NiPd3Pt12 [P4/mmm] was studied in DFT-r2SCAN, where its magnetization M equals 0.27 μB per atom.
InAlBi2 [I-42d] was studied in r2SCAN+rVV10 (remark: metallic, and in good metals electrons carry most of the heat), where its B/G equals 2.00, its longitudinal wave speed c_L equals 3.23 km/s, its shear sound velocity equals 1.77 km/s, its Debye sound velocity v_D equals 1.97 km/s, its θ_D equals 180 K and its minimum lattice thermal conductivity κ_min equals 0.35 W/m·K.
Within DFT-r2SCAN, TiTaS3 [P21/m] is found to have a distance between the nearest tantalum and sulfur atoms of 2.39 Å and a distance between the nearest titanium and sulfur atoms of 2.41 Å.
Within DFT-r2SCAN, LaPd6Al12 [R-3m] is found to have a size of the Pd NMR quadrupolar coupling C_Q of 29.9 MHz and a highest NQR transition frequency for Pd of 8.10 MHz.
Within DFT-r2SCAN, CuSnSbS4 [Imma] is found to have a single-crystal elastic constant C44 of 31.4 GPa, a single-crystal elastic constant C55 of 29.5 GPa and a single-crystal elastic constant C66 of 21.4 GPa.
Y2Co2Si [C2/c] was studied in DFT-r2SCAN, where its number of 4d electrons per yttrium atom in filled states equals 2.2, its centre of gravity of the occupied Y 4d states with respect to the Fermi energy equals -2.23 eV, its number of 3d electrons per cobalt atom in filled states equals 7.9, its centre of gravity of the occupied Co 3d states with respect to the Fermi energy equals -1.83 eV, its number of 3p electrons per silicon atom in filled states equals 3.1 and its centre of gravity of the occupied Si 3p states with respect to the Fermi energy equals -3.13 eV.
RbAuCl2 [P63/mmc] was studied in r2SCAN+SOC, where its magnitude of the valence-band spin splitting equals 0.00 meV, its VB spin-splitting coefficient α equals 0.00 eV Å, its conduction-band spin splitting equals 0.00 meV and its conduction-band spin-splitting coefficient α equals 0.00 eV Å.
Mg2CrGa3 [Cmcm] was studied in DFT-r2SCAN, where its product of resistivity and electron mean free path along the least favourable axis equals 96.6 ×10⁻¹⁶ Ω m².